Simulation summary

Formula; Symmetry; Method; Result
Ra3PbO4; C2/m; r2SCAN; "closest Pb–O contact distance 2.20 angstrom; closest Ra–O contact distance 2.54 angstrom"
Pd2Cu2Ag7; C2/m; r2SCAN; "nearest-neighbour spacing d(Cu–Cu) 2.60 angstrom; closest Pd–Cu contact distance 2.61 angstrom; closest Cu–Ag contact distance 2.64 angstrom; nearest-neighbour spacing d(Ag–Ag) 2.70 angstrom"
LaY2In3Te6; C2/m; r²SCAN+rVV10; "closest Y–Te contact distance 3.09 angstrom; closest La–Te contact distance 3.20 angstrom; closest In–Te contact distance 3.33 angstrom"
Nb4Zn2C; Fd-3m; r2SCAN; "closest Nb–C contact distance 2.24 angstrom; closest Nb–Zn contact distance 2.61 angstrom"
CsK2Al3F12; R-3m; r2SCAN; "closest Al–F contact distance 1.75 angstrom; closest K–F contact distance 2.62 angstrom; closest Cs–F contact distance 2.81 angstrom"
K2AuVSe4; Fddd; r²SCAN+rVV10; "closest V–Se contact distance 2.31 angstrom; closest Au–Se contact distance 2.57 angstrom; closest K–Se contact distance 3.31 angstrom"
Ca4SbI5; C2/m; r²SCAN+rVV10; "closest Ca–Sb contact distance 3.06 angstrom; closest Ca–I contact distance 3.12 angstrom"
KO4H4F; Pbca; r2SCAN; "closest O–H contact distance 0.98 angstrom; closest H–F contact distance 1.56 angstrom; closest K–F contact distance 2.70 angstrom"